Computed values

r²SCAN+rVV10 with HSE06 band edges run on monolayer SrFI stacked on monolayer ZrSe₃ finished: conduction band offset ΔEc (positive if lower in ZrSe₃) = 2.78 eV
r²SCAN+rVV10 with HSE06 band edges run on monolayer ZrS₂ stacked on monolayer PtTeSe finished: conduction band offset ΔEc (positive if lower in PtTeSe) = -0.417 eV